Sc2Au3Zn5 in Cmc2_1, No. 36 by r²SCAN => nearest neighbours (Zn–Zn) 2.49 Å, nearest neighbours (Au–Zn) 2.53 Å, nearest neighbours (Sc–Au) 2.84 Å, nearest neighbours (Sc–Zn) 2.85 Å
CeInOS2 in P4/nmm, No. 129 by r²SCAN => nearest neighbours (Ce–O) 2.33 Å, nearest neighbours (In–S) 2.47 Å
Ti4InAlN2 in P-6m2 by r²SCAN => nearest neighbours (Ti–N) 2.08 Å, nearest neighbours (Ti–Al) 2.83 Å, nearest neighbours (Ti–In) 2.97 Å
Ta4SiC2P in P-6m2 by r²SCAN => nearest neighbours (Ta–C) 2.21 Å, nearest neighbours (Ta–P) 2.56 Å, nearest neighbours (Ta–Si) 2.63 Å
Fr2FeF6 in I4/mmm, No. 139 by r2SCAN+U => nearest neighbours (Fe–F) 1.77 Å, nearest neighbours (Fr–F) 3.24 Å
La6As2PCl3 in C2/m by r2SCAN+rVV10 => nearest neighbours (La–P) 2.89 Å, nearest neighbours (La–As) 2.96 Å, nearest neighbours (La–Cl) 3.05 Å
CaIrGe3 in I4mm, No. 107 by r²SCAN => nearest neighbours (Ir–Ge) 2.37 Å, nearest neighbours (Ca–Ge) 3.24 Å
C7H4CdN4O3 in P21/c by r2SCAN+rVV10 => nearest neighbours (C–H) 1.08 Å, nearest neighbours (C–O) 1.24 Å, nearest neighbours (C–N) 1.30 Å, nearest neighbours (Cd–N) 2.20 Å
La2Ru3Si5 in P4/mnc, No. 128 by r²SCAN => nearest neighbours (Ru–Si) 2.43 Å, nearest neighbours (La–Si) 2.93 Å
RbSrI2Br in P4/mmm, No. 123 by r2SCAN+rVV10 => nearest neighbours (Sr–Br) 2.92 Å, nearest neighbours (Sr–I) 3.19 Å, nearest neighbours (Rb–I) 4.33 Å
C7H5F2NO in P2_1, No. 4 by r2SCAN+rVV10 => nearest neighbours (H–N) 1.02 Å, nearest neighbours (C–H) 1.08 Å, nearest neighbours (C–O) 1.23 Å, nearest neighbours (C–F) 1.35 Å, nearest neighbours (C–C) 1.38 Å
ZrTi2Ni2Pd2As4 in Pm by r²SCAN => nearest neighbours (Ni–As) 2.41 Å, nearest neighbours (Pd–As) 2.42 Å, nearest neighbours (Ti–As) 2.51 Å, nearest neighbours (Zr–As) 2.67 Å
C7H17NO7S in P-1 by r2SCAN+rVV10 => nearest neighbours (H–O) 0.98 Å, nearest neighbours (H–N) 1.04 Å, nearest neighbours (C–H) 1.09 Å, nearest neighbours (O–S) 1.45 Å, nearest neighbours (C–N) 1.49 Å
ScRh5Ga4 in P4/mmm by r²SCAN => nearest neighbours (Rh–Ga) 2.59 Å, nearest neighbours (Sc–Rh) 2.73 Å
SrFeO2Cl in C2/m by r2SCAN+U => nearest neighbours (Fe–O) 1.89 Å, nearest neighbours (Sr–O) 2.41 Å, nearest neighbours (Sr–Cl) 3.00 Å
SrLa2SnO6 in R3, No. 146 by r²SCAN => nearest neighbours (Sn–O) 2.08 Å, nearest neighbours (La–O) 2.34 Å, nearest neighbours (Sr–O) 2.40 Å